Computed values

Si(100)-(2×1) surface with all dimers doubly occupied by F (one per dimer atom), one impact of a neutral 50 eV Ar atom, incident along the normal, on a line that passes 1.31 Å from Si 2.5 Å below the top and 0.63 Å from Si 3.9 Å below the top, slab at 0 K
functional: r2SCAN+rVV10 on r2SCAN geometries
remark: not checked against measurements; one trajectory, not a mean
lasting energy change (of the relaxed slab holding the Ar and whatever left it, at rest, over the untouched slab and the free projectile): 5.79 eV